Computed values

We ran DFT-PBEsol on BaLiAgGeSe4 (I-4) (remark: doubtful) and found that its mean electronic relative permittivity is 7.196 and its long-wavelength refractive index (mean over directions) is 2.683.
When Cd3F2Br4 (I4/mmm) is calculated with HSE06@PBE, the calculated band gap is 2.79 eV.
We ran DFT-PBEsol on ordered K0.5Na0.5F (R-3m, rhombohedral) (+2.25% shear strain between [11-20] and [0001]) (remark: without LO-TO splitting) and found that its highest zone-center phonon frequency is 284 cm-1.
When ordered W0.5Mo0.5Se1.5Te0.5 (P3m1, trigonal) (-2.25% uniaxial strain along [1-100], other dimensions held) is calculated with LDA (VWN), the calculated band gap is 0.60 eV.
We ran MACE-MPA-0 (machine-learned potential) on MnFe2Ni3 (P4/mmm) (+1% biaxial strain in the (001) plane) and found that its energy relative to the unstrained cell is 1.127 meV/atom and its mean in-plane stress, positive in tension is 1.506 GPa.
We ran DFT-PBEsol on Y2MnCoO6 (P-6m2, hexagonal) (+2% biaxial strain in the (11-20) plane) (remark: not the ground state) and found that its net magnetic moment is 0.56 μB/atom.
We ran SevenNet-l3i5 (machine-learned potential) on α-quartz silica (P3221, trigonal) and found that its energy relative to the I4/mmm structure is -2.44 meV/atom.
When TaTi3Si4 (Pm) is calculated with DFT-PBEsol, the mean distance from the Ta site to its 7 nearest neighbours is 2.630 Å.
We ran DFT-PBEsol on Pb2TiSnO6 (Pmm2, orthorhombic) (-1.5% biaxial strain in the (001) plane) and found that its mean electron effective mass is 0.64 m_e.
We ran DFT-PBE on BaPbO3 (Imma) and found that its formation energy is -1.69 eV/atom.
We ran rev-vdW-DF2 on TiTaS2Te2 (P-6m2, hexagonal) (at 1 GPa) and found that its volume is 21.9 Å³/atom.
When InPO3 (R3m, rhombohedral) is calculated with rev-vdW-DF2, the volume is 11.9 Å³/atom.
When tetragonal perovskite SRO (I4/mcm, tetragonal) (+1% uniaxial strain along [110]) is calculated with DFT-PBE, the mean transverse strain is -0.247 %.
We ran GW (G0W0 from PBE) on ordered InTe0.25Se0.5S0.25 (P3m1, trigonal) and found that its calculated band gap is 0.79 eV.
We ran DFT-PBEsol on PtNi3GeSi3 (Pm, monoclinic) and found that its shortest distance from Ni to its first shell of neighbours is 2.240 Å and its longest distance from Ni to its first shell of neighbours is 2.808 Å.
We ran DFT-PBE on KNbO3 (Amm2) (started as Pm) and found that its density is 4.452 g/cm³, its mean distance to the nearest neighbour is 2.076 Å, its lattice constant a is 3.983 Å, its lattice constant b is 5.789 Å, its lattice constant c is 5.824 Å and its shortest distance from Nb to another atom is 1.871 Å. Measurements on KNbO3 (Amm2) find a density of 4.59 g/cm³ (298 K) and a = 4.007 Å (perovskite, on the paper's own axes).
When ordered Si0.5Ge2.5N4 (Pm, monoclinic) (+0.5% biaxial strain in the (001) plane) is calculated with DFT (LDA), the longest distance from N to its first shell of neighbours is 1.870 Å and the strain normal to the (001) plane is -0.430 %.
We ran DFT-PBEsol on HfTi2V3N6 (C2/m) and found that its formation energy is -1.57 eV/atom.
When PtNiGe2 (Pmc21, orthorhombic) (+1.2% biaxial strain in the (001) plane) is calculated with DFT-PBEsol (remark: doubtful), the energy relative to the unstrained cell is 2.633 meV/atom.
We ran DFT-PBE on Ca2FeI6 (Fm-3m, cubic) and found that its calculated smallest direct gap is 0.613 eV.
We ran DFT-PBE on KSbS2 (R-3m) and found that its formation energy is -0.70 eV/atom.
When EuRh2SiP (I4/mmm) is calculated with PBE+U, the formation energy is -0.82 eV/atom.
We ran HSE06@PBE on AlNbO4 (aluminum niobate) (P21/c, monoclinic) (at 6 GPa) and found that its calculated band gap is 3.58 eV.
When NbRu (P4/mmm) is calculated with DFT-PBEsol, the formation energy is -0.18 eV/atom.
We ran DFT-HSE06 on CsScCl4 (P42/nmc, tetragonal) and found that its calculated band gap is 6.22 eV.
We ran DFT-PBEsol on La2YAl3O9 (Cmmm) (at 3 GPa) and found that its lattice constant a is 5.269 Å, its lattice constant b is 15.79 Å, its lattice constant c is 3.722 Å, its density is 6.346 g/cm³, its mean distance to the nearest neighbour is 2.007 Å and its shortest distance from Y to its first shell of neighbours is 2.572 Å.
When InGaSeTe (Fmmm) is calculated with DFT-PBEsol, the lattice constant a is 6.514 Å, the lattice constant b is 11.33 Å, the lattice constant c is 11.60 Å, the density is 6.065 g/cm³, the mean distance to the nearest neighbour is 2.700 Å and the shortest distance from Ga to its first shell of neighbours is 2.449 Å.
When β-Si3N4 (P63/m) (+0.75% biaxial strain in the (0001) plane) is calculated with PBE+D3, the energy relative to the unstrained cell is 2.003 meV/atom and the mean in-plane stress, positive in tension is 4.024 GPa.
We ran DFT-PBEsol on KOs2S6 (Fd-3m) (at 4 GPa) and found that its density of states within about 0.4 eV of the Fermi level is 0.826 states/eV per atom.
We ran DFT (LDA) on Zn3S2Te (P3m1) and found that its volume is 21.1 Å³/atom.
When Al3PAs2 (P3m1) (+1.5% biaxial strain in the (11-20) plane) is calculated with DFT-PBE (remark: doubtful), the mean electron effective mass is 0.34 m_e.
When ordered SnS0.5Se1.5 (P-3m1, trigonal) is calculated with r2SCAN+rVV10, the calculated band gap is 0.00 eV.